Calculated properties

| crystal | space group | theory | result |
|---|---|---|---|
| tetragonal Ba2In2Sn5 | P4/mmm | r2SCAN | absorptive part of the interband relative permittivity at 3 eV 12; absorptive part of the interband relative permittivity at 5 eV 4.3 |
| monoclinic Y4BiPSe2 | P2/m | r2SCAN+rVV10 | absorptive part of the interband relative permittivity at 3 eV 7.6; absorptive part of the interband relative permittivity at 5 eV 7.9 |
| tetragonal Ca2Ag4Ga3Sn | P-4m2 | r2SCAN | absorptive part of the interband relative permittivity at 0.5 eV 95; absorptive part of the interband relative permittivity at 0.75 eV 50; absorptive part of the interband relative permittivity at 1 eV 29; absorptive part of the interband relative permittivity at 1.25 eV 28; absorptive part of the interband relative permittivity at 1.5 eV 22; absorptive part of the interband relative permittivity at 2 eV 11 |
| monoclinic La8RuAg2 | C2/m | r2SCAN | absorptive part of the interband relative permittivity at 3 eV 9.8; absorptive part of the interband relative permittivity at 5 eV 4.7 |
| tetragonal V3WRu2 | P4/mmm | r2SCAN | absorptive part of the interband relative permittivity at 0.5 eV 92; absorptive part of the interband relative permittivity at 0.75 eV 86; absorptive part of the interband relative permittivity at 1 eV 67; absorptive part of the interband relative permittivity at 1.25 eV 50; absorptive part of the interband relative permittivity at 1.5 eV 34; absorptive part of the interband relative permittivity at 2 eV 34 |
| monoclinic Cu4Ag3 | C2/m | r2SCAN | absorptive part of the interband relative permittivity at 0.5 eV 33; absorptive part of the interband relative permittivity at 0.75 eV 13; absorptive part of the interband relative permittivity at 1 eV 8.1; absorptive part of the interband relative permittivity at 1.25 eV 3.9; absorptive part of the interband relative permittivity at 1.5 eV 2.1; absorptive part of the interband relative permittivity at 2 eV 4.6 |
| ZrCrB2 | Amm2 | r2SCAN | absorptive part of the interband relative permittivity at 0.5 eV 33; absorptive part of the interband relative permittivity at 0.75 eV 63; absorptive part of the interband relative permittivity at 1 eV 44; absorptive part of the interband relative permittivity at 1.25 eV 41; absorptive part of the interband relative permittivity at 1.5 eV 34; absorptive part of the interband relative permittivity at 2 eV 27 |
| tetragonal Ni5GeSe2 | I4/mmm | r2SCAN+rVV10 | absorptive part of the interband relative permittivity at 3 eV 5.9; absorptive part of the interband relative permittivity at 5 eV 6.2 |